{"compound": "Mn₂NiZnC", "space_group": "P4/mmm, #123", "system": "120-degree spiral spin configuration", "method": "LDA", "net magnetization [μB per atom]": 0.00}
{"compound": "Ir₃Co", "space_group": "I4/mmm, #139", "system": "-1% axial strain in the [001] direction", "method": "PBEsol+DMFT", "largest paramagnetic-state d-shell local moment at long times [μ_B]": 0.492, "largest instantaneous d-shell magnetic moment [μ_B]": 1.563, "quasiparticle mass enhancement": 1.339}
{"compound": "Hf₂Zr₂NbS₁₀", "space_group": "P3m1, #156", "system": "ε_biax = +0.5% in the (0001) plane", "method": "rev-vdW-DF2", "DOS within ~0.4 eV of EF [states/eV per atom]": 0.217, "E_strain [meV/atom]": 0.553, "mean in-plane stress σ∥ (positive = tensile) [GPa]": 0.803}
{"compound": "C10HgMn2O10", "space_group": "P-1", "system": "+1.5% biaxial strain in the (010) plane", "method": "r²SCAN+rVV10", "calculated energy gap [eV]": 3.10}
{"compound": "Ba₃CoC₄", "space_group": "C2/m, #12", "method": "r²SCAN", "volumetric mass density [g cm⁻³]": 5.154, "mean distance to the closest neighbouring atom [Å]": 1.968, "unit cell dimension a [Å]": 17.05, "lattice constant b [Å]": 4.088, "β (conventional cell) [deg]": 99.11, "average distance from the Ba site to its first coordination shell [Å]": 3.164}
{"compound": "La₄AlSbSe₂", "space_group": "P2/m, #10", "method": "GGA-PBEsol", "mean distance d_avg of the 6 nearest atoms from the Al site [Å]": 3.151}
{"compound": "Al2PAs", "space_group": "Pmn21", "system": "+2.4% uniaxial strain along [010], other dimensions held", "method": "DD-r²SCANH", "calculated energy gap [eV]": 2.38}
{"compound": "ordered Sn₀.₇₅Si₀.₂₅O₂", "space_group": "C222, #21", "method": "SG4", "atomic volume [Å^3/atom]": 12.4}